Computed values

According to r²SCAN on a learned potential's geometries, a single H atom inserted into amorphous Ta36Si14N50 (ensemble average over cells) (remark: a learned potential made the glass) has a mean hop length along the easiest endless path of 1.7 Å.

At the r²SCAN on a learned potential's geometries level, a single O atom inserted into amorphous Ta50Si20N30 (ensemble average over cells) (remark: a learned potential made the glass) shows a mean hop length along the easiest endless path of 1.4 Å.

According to r²SCAN on a learned potential's geometries, an extra Cl atom in amorphous Ti35Si22N43 (mean over cells) (remark: the chain of hops may not join up in DFT; a learned potential made the glass) has a mean hop length along the easiest endless path of 1.3 Å.

According to r²SCAN on a learned potential's geometries, a single O atom inserted into amorphous WSi2 (ensemble average over cells) (remark: a learned potential made the glass) has a mean hop length along the easiest endless path of 1.2 Å.